We ran hybrid DFT (HSE06) on Hg3TeI4 in Cc and found that its computed Eg is 2.16 eV.
When orthorhombic La2Ag5Al5 in #47 is calculated with DFT-PBEsol, the computed Eg is 0.00 eV.